When the reactant complex of the gas-phase protolysis ZrCl4 + CH3C(O)OH → Zr(CH3C(O)O)Cl3 + HCl (singlet) is calculated with ωB97X-D3(BJ), the H-Cl bond distance (bond that forms during the reaction) is 2.11 angstrom and the H-Cl MBO (bond formed on reaction) is 0.14. We ran rev-vdW-DF2//r²SCAN+rVV10 on the removal of one surface atom as NH3(g) on NH2/H-terminated AlN(10-10) (NH2 on every top Al, H on every top N) with 8.6 HCl nm⁻² adsorbed (0.93 nm² cell) (remark: not checked against measurements; a rebuilt layer, which a real surface needn't reach; an upper bound) and found that its removal energy of the most easily removed site found, with surface species providing any ligands is 1.24 eV. When B3 (zinc blende) Al0.75Sc0.25N with 4.17% of the anion sites substituted by P (stress-free, one quasi-random Al36Sc12P2N46 cell) is calculated with r²SCAN+rVV10, the Q_Bader(Al), mean is 2.47 e, the Q_Bader(Sc), mean is 1.88 e, the Q_Bader(N), mean is -2.33 e and the Q_Bader(P), mean is -2.34 e. When gaseous Mo(cyclo[CH2CHCHCHCHCHCH])(Si(OSiH3)3)(CH3)(CO)2 is calculated with ωB97X-D3(BJ), the magnitude of the dipole moment is 4.49 D.